Simulation summary

Q: What does PBEsol give for LiMnSnO<sub>4</sub> (lithium manganese tin oxide) in Pmc2<sub>1</sub> (in the ferromagnetic phase)?
A: The net moment is 0.57 μB/atom.